2H-WSe2 (P63/mmc), Re-for-W substitution (ReW), 2H stacking, cell parameters taken from experiment, defect charge +1 / r2SCAN / q_Bader(Se) averaged over 6 atoms 2.5 Å from the defect center: -0.44 e / q_Bader(W) averaged over 6 atoms 3.3 Å from the defect center: 1.11 e / q_Bader(Se) averaged over 3 atoms 4.1 Å from the defect center: -0.53 e